{"formula": "Mn + Pb system (two neutral atoms in free space)", "case": "lowest electronic state found, classical scattering, repulsive part of the potential, vs. center-of-mass energy", "xc": "scalar-relativistic ωB97M-V", "remark": "not checked against measurements", "momentum-transfer cross section (at 100 eV) [Å²]": 4.92, "momentum-transfer cross section (at 300 eV) [Å²]": 3.04, "momentum-transfer cross section (at 1000 eV) [Å²]": 1.66, "momentum-transfer cross section (at 3000 eV) [Å²]": 0.907}
{"formula": "Rh + Ta system (two neutral atoms in free space)", "case": "lowest electronic state found, classical scattering, repulsive part of the potential, vs. center-of-mass energy", "xc": "scalar-relativistic MP2", "remark": "not checked against measurements; less sure, as one determinant describes the pair poorly; far from CCSD(T), as second order isn't enough", "momentum-transfer cross section (at 100 eV) [Å²]": 4.64, "momentum-transfer cross section (at 300 eV) [Å²]": 3.19, "momentum-transfer cross section (at 1000 eV) [Å²]": 1.92, "momentum-transfer cross section (at 3000 eV) [Å²]": 1.09}
{"formula": "In + Xe system (two neutral atoms in free space)", "case": "lowest electronic state found, classical scattering, repulsive part of the potential, vs. center-of-mass energy", "xc": "scalar-relativistic Hartree-Fock", "remark": "not checked against measurements", "momentum-transfer cross section (at 100 eV) [Å²]": 5.97, "momentum-transfer cross section (at 300 eV) [Å²]": 3.75, "momentum-transfer cross section (at 1000 eV) [Å²]": 2.13, "momentum-transfer cross section (at 3000 eV) [Å²]": 1.13}
{"formula": "Zn + La system (two neutral atoms in free space)", "case": "lowest electronic state found, classical scattering, repulsive part of the potential, vs. center-of-mass energy", "xc": "scalar-relativistic LDA", "remark": "not checked against measurements", "momentum-transfer cross section (at 100 eV) [Å²]": 4.55, "momentum-transfer cross section (at 300 eV) [Å²]": 2.85, "momentum-transfer cross section (at 1000 eV) [Å²]": 1.62, "momentum-transfer cross section (at 3000 eV) [Å²]": 0.860}
{"formula": "an isolated pair of neutral Na and Al atoms", "case": "lowest electronic state found, classical scattering by the repulsive part of the potential, by centre-of-mass energy", "xc": "scalar-relativistic ωB97M-V", "remark": "not checked against measurements", "momentum-transfer cross section (at 100 eV) [Å²]": 2.32, "momentum-transfer cross section (at 300 eV) [Å²]": 1.31, "momentum-transfer cross section (at 1000 eV) [Å²]": 0.529, "momentum-transfer cross section (at 3000 eV) [Å²]": 0.210}
{"formula": "Rb + Ba system (two neutral atoms in free space)", "case": "lowest electronic state found, classical scattering, repulsive part of the potential, vs. center-of-mass energy", "xc": "scalar-relativistic MP2", "remark": "not checked against measurements", "momentum-transfer cross section (at 100 eV) [Å²]": 6.17, "momentum-transfer cross section (at 300 eV) [Å²]": 3.65, "momentum-transfer cross section (at 1000 eV) [Å²]": 1.90}
{"formula": "an isolated pair of neutral Ga and Hg atoms", "case": "lowest electronic state found, classical scattering by the repulsive part of the potential, by centre-of-mass energy", "xc": "scalar-relativistic LDA", "remark": "not checked against measurements", "momentum-transfer cross section (at 100 eV) [Å²]": 4.78, "momentum-transfer cross section (at 300 eV) [Å²]": 3.11, "momentum-transfer cross section (at 1000 eV) [Å²]": 1.74, "momentum-transfer cross section (at 3000 eV) [Å²]": 0.970}
{"formula": "Zr + Ta system (two neutral atoms in free space)", "case": "lowest electronic state found, classical scattering, repulsive part of the potential, vs. center-of-mass energy", "xc": "scalar-relativistic r2SCAN", "remark": "not checked against measurements", "momentum-transfer cross section (at 100 eV) [Å²]": 4.79, "momentum-transfer cross section (at 300 eV) [Å²]": 3.20, "momentum-transfer cross section (at 1000 eV) [Å²]": 1.86, "momentum-transfer cross section (at 3000 eV) [Å²]": 1.04}
{"formula": "P + K system (two neutral atoms in free space)", "case": "lowest electronic state found, classical scattering, repulsive part of the potential, vs. center-of-mass energy", "xc": "scalar-relativistic ωB97M-V", "remark": "not checked against measurements", "momentum-transfer cross section (at 100 eV) [Å²]": 3.38, "momentum-transfer cross section (at 300 eV) [Å²]": 1.91, "momentum-transfer cross section (at 1000 eV) [Å²]": 0.815, "momentum-transfer cross section (at 3000 eV) [Å²]": 0.351}
{"formula": "Ti + Ge system (two neutral atoms in free space)", "case": "lowest electronic state found, classical scattering, repulsive part of the potential, vs. center-of-mass energy", "xc": "scalar-relativistic PBE0", "remark": "not checked against measurements", "momentum-transfer cross section (at 100 eV) [Å²]": 3.71, "momentum-transfer cross section (at 300 eV) [Å²]": 2.22, "momentum-transfer cross section (at 1000 eV) [Å²]": 1.11, "momentum-transfer cross section (at 3000 eV) [Å²]": 0.566}
{"formula": "Rb + Hf system (two neutral atoms in free space)", "case": "lowest electronic state found, classical scattering, repulsive part of the potential, vs. center-of-mass energy", "xc": "scalar-relativistic ωB97M-V", "remark": "not checked against measurements", "momentum-transfer cross section (at 100 eV) [Å²]": 5.18, "momentum-transfer cross section (at 300 eV) [Å²]": 3.23, "momentum-transfer cross section (at 1000 eV) [Å²]": 1.79, "momentum-transfer cross section (at 3000 eV) [Å²]": 0.995}
{"formula": "Cl + Zr system (two neutral atoms in free space)", "case": "lowest electronic state found, classical scattering, repulsive part of the potential, vs. center-of-mass energy", "xc": "scalar-relativistic PBE0", "remark": "not checked against measurements", "momentum-transfer cross section (at 100 eV) [Å²]": 4.06, "momentum-transfer cross section (at 300 eV) [Å²]": 2.44, "momentum-transfer cross section (at 1000 eV) [Å²]": 1.20, "momentum-transfer cross section (at 3000 eV) [Å²]": 0.574}
{"formula": "He + Mo system (two neutral atoms in free space)", "case": "lowest electronic state found, classical scattering, repulsive part of the potential, vs. center-of-mass energy", "xc": "scalar-relativistic CCSD(T)", "remark": "not checked against measurements", "momentum-transfer cross section (at 100 eV) [Å²]": 1.60, "momentum-transfer cross section (at 300 eV) [Å²]": 0.811, "momentum-transfer cross section (at 1000 eV) [Å²]": 0.325, "momentum-transfer cross section (at 3000 eV) [Å²]": 0.113}
{"formula": "Se + Bi system (two neutral atoms in free space)", "case": "lowest electronic state found, classical scattering, repulsive part of the potential, vs. center-of-mass energy", "xc": "scalar-relativistic MP2", "remark": "not checked against measurements", "momentum-transfer cross section (at 100 eV) [Å²]": 5.30, "momentum-transfer cross section (at 300 eV) [Å²]": 3.40}
{"formula": "I + Ba system (two neutral atoms in free space)", "case": "lowest electronic state found, classical scattering, repulsive part of the potential, vs. center-of-mass energy", "xc": "scalar-relativistic MP2", "remark": "not checked against measurements; less sure, as one determinant describes the pair poorly", "momentum-transfer cross section (at 1000 eV) [Å²]": 2.21, "momentum-transfer cross section (at 3000 eV) [Å²]": 1.16}
{"formula": "Sn + W system (two neutral atoms in free space)", "case": "lowest electronic state found, classical scattering, repulsive part of the potential, vs. center-of-mass energy", "xc": "scalar-relativistic MP2", "remark": "not checked against measurements", "momentum-transfer cross section (at 100 eV) [Å²]": 5.54}
{"formula": "an isolated pair of neutral F and Fe atoms", "case": "lowest electronic state found, classical scattering by the repulsive part of the potential, by centre-of-mass energy", "xc": "scalar-relativistic r2SCAN", "remark": "not checked against measurements", "momentum-transfer cross section (at 100 eV) [Å²]": 2.18, "momentum-transfer cross section (at 300 eV) [Å²]": 1.24, "momentum-transfer cross section (at 1000 eV) [Å²]": 0.620, "momentum-transfer cross section (at 3000 eV) [Å²]": 0.277}
{"formula": "Ca + W system (two neutral atoms in free space)", "case": "lowest electronic state found, classical scattering, repulsive part of the potential, vs. center-of-mass energy", "xc": "scalar-relativistic MP2", "remark": "not checked against measurements; less sure, as one determinant describes the pair poorly", "momentum-transfer cross section (at 100 eV) [Å²]": 4.16, "momentum-transfer cross section (at 300 eV) [Å²]": 2.62, "momentum-transfer cross section (at 1000 eV) [Å²]": 1.45}
{"formula": "single gas-phase pair of neutral In atoms", "case": "lowest electronic state found, classical scattering, repulsive part of the potential, vs. center-of-mass energy", "xc": "scalar-relativistic PBE0", "remark": "not checked against measurements", "momentum-transfer cross section (at 100 eV) [Å²]": 5.45, "momentum-transfer cross section (at 300 eV) [Å²]": 3.57, "momentum-transfer cross section (at 1000 eV) [Å²]": 1.99, "momentum-transfer cross section (at 3000 eV) [Å²]": 1.09}
{"formula": "H + Au system (two neutral atoms in free space)", "case": "lowest electronic state found, classical scattering, repulsive part of the potential, vs. center-of-mass energy", "xc": "scalar-relativistic CCSD(T)", "remark": "not checked against measurements", "momentum-transfer cross section (at 100 eV) [Å²]": 1.16, "momentum-transfer cross section (at 300 eV) [Å²]": 0.596, "momentum-transfer cross section (at 1000 eV) [Å²]": 0.235, "momentum-transfer cross section (at 3000 eV) [Å²]": 0.0867}
{"formula": "an isolated pair of neutral Be and Pt atoms", "case": "lowest electronic state found, classical scattering by the repulsive part of the potential, by centre-of-mass energy", "xc": "scalar-relativistic PBE0", "remark": "not checked against measurements", "momentum-transfer cross section (at 100 eV) [Å²]": 2.41, "momentum-transfer cross section (at 300 eV) [Å²]": 1.37, "momentum-transfer cross section (at 1000 eV) [Å²]": 0.645, "momentum-transfer cross section (at 3000 eV) [Å²]": 0.286}
{"formula": "As + Cs system (two neutral atoms in free space)", "case": "lowest electronic state found, classical scattering, repulsive part of the potential, vs. center-of-mass energy", "xc": "scalar-relativistic ωB97M-V", "remark": "not checked against measurements", "momentum-transfer cross section (at 100 eV) [Å²]": 5.28, "momentum-transfer cross section (at 300 eV) [Å²]": 3.23, "momentum-transfer cross section (at 1000 eV) [Å²]": 1.76, "momentum-transfer cross section (at 3000 eV) [Å²]": 0.918}
{"formula": "Pd + Te system (two neutral atoms in free space)", "case": "lowest electronic state found, classical scattering, repulsive part of the potential, vs. center-of-mass energy", "xc": "scalar-relativistic PBE0", "remark": "not checked against measurements", "momentum-transfer cross section (at 100 eV) [Å²]": 5.33, "momentum-transfer cross section (at 300 eV) [Å²]": 3.52, "momentum-transfer cross section (at 1000 eV) [Å²]": 1.98, "momentum-transfer cross section (at 3000 eV) [Å²]": 1.08}
{"formula": "Cu + Cd system (two neutral atoms in free space)", "case": "lowest electronic state found, classical scattering, repulsive part of the potential, vs. center-of-mass energy", "xc": "scalar-relativistic PBE0", "remark": "not checked against measurements", "momentum-transfer cross section (at 100 eV) [Å²]": 4.37, "momentum-transfer cross section (at 300 eV) [Å²]": 2.74, "momentum-transfer cross section (at 1000 eV) [Å²]": 1.47, "momentum-transfer cross section (at 3000 eV) [Å²]": 0.795}
{"formula": "Kr + Cd system (two neutral atoms in free space)", "case": "lowest electronic state found, classical scattering, repulsive part of the potential, vs. center-of-mass energy", "xc": "scalar-relativistic LDA", "remark": "not checked against measurements", "momentum-transfer cross section (at 100 eV) [Å²]": 4.88, "momentum-transfer cross section (at 300 eV) [Å²]": 3.08, "momentum-transfer cross section (at 1000 eV) [Å²]": 1.74, "momentum-transfer cross section (at 3000 eV) [Å²]": 0.904}
{"formula": "As + Ru system (two neutral atoms in free space)", "case": "lowest electronic state found, classical scattering, repulsive part of the potential, vs. center-of-mass energy", "xc": "scalar-relativistic MP2", "remark": "not checked against measurements; far from CCSD(T), as second order isn't enough", "momentum-transfer cross section (at 100 eV) [Å²]": 4.34, "momentum-transfer cross section (at 300 eV) [Å²]": 2.82, "momentum-transfer cross section (at 1000 eV) [Å²]": 1.52, "momentum-transfer cross section (at 3000 eV) [Å²]": 0.816}
{"formula": "S + Ag system (two neutral atoms in free space)", "case": "lowest electronic state found, classical scattering, repulsive part of the potential, vs. center-of-mass energy", "xc": "scalar-relativistic MP2", "remark": "not checked against measurements", "momentum-transfer cross section (at 100 eV) [Å²]": 3.73, "momentum-transfer cross section (at 300 eV) [Å²]": 2.35, "momentum-transfer cross section (at 1000 eV) [Å²]": 1.25, "momentum-transfer cross section (at 3000 eV) [Å²]": 0.605}
{"formula": "Se + Tl system (two neutral atoms in free space)", "case": "lowest electronic state found, classical scattering, repulsive part of the potential, vs. center-of-mass energy", "xc": "scalar-relativistic MP2", "remark": "not checked against measurements", "momentum-transfer cross section (at 100 eV) [Å²]": 5.05, "momentum-transfer cross section (at 300 eV) [Å²]": 3.30, "momentum-transfer cross section (at 1000 eV) [Å²]": 1.89, "momentum-transfer cross section (at 3000 eV) [Å²]": 1.04}
{"formula": "an isolated pair of neutral Ne and Ba atoms", "case": "lowest electronic state found, classical scattering by the repulsive part of the potential, by centre-of-mass energy", "xc": "scalar-relativistic PBE0", "remark": "not checked against measurements; the basis may hold a barely bound electron too tightly", "momentum-transfer cross section (at 3000 eV) [Å²]": 0.498}
{"formula": "an isolated pair of neutral F and Cu atoms", "case": "lowest electronic state found, classical scattering by the repulsive part of the potential, by centre-of-mass energy", "xc": "scalar-relativistic r2SCAN", "remark": "not checked against measurements", "momentum-transfer cross section (at 100 eV) [Å²]": 2.29, "momentum-transfer cross section (at 300 eV) [Å²]": 1.32, "momentum-transfer cross section (at 1000 eV) [Å²]": 0.645, "momentum-transfer cross section (at 3000 eV) [Å²]": 0.298}
{"formula": "an isolated pair of neutral H and Ag atoms", "case": "lowest electronic state found, classical scattering by the repulsive part of the potential, by centre-of-mass energy", "xc": "scalar-relativistic PBE0", "remark": "not checked against measurements", "momentum-transfer cross section (at 100 eV) [Å²]": 1.02, "momentum-transfer cross section (at 300 eV) [Å²]": 0.512, "momentum-transfer cross section (at 1000 eV) [Å²]": 0.188, "momentum-transfer cross section (at 3000 eV) [Å²]": 0.0600}
{"formula": "Ni + I system (two neutral atoms in free space)", "case": "lowest electronic state found, classical scattering, repulsive part of the potential, vs. center-of-mass energy", "xc": "scalar-relativistic Hartree-Fock", "remark": "not checked against measurements", "momentum-transfer cross section (at 100 eV) [Å²]": 4.44, "momentum-transfer cross section (at 300 eV) [Å²]": 2.82, "momentum-transfer cross section (at 1000 eV) [Å²]": 1.55, "momentum-transfer cross section (at 3000 eV) [Å²]": 0.819}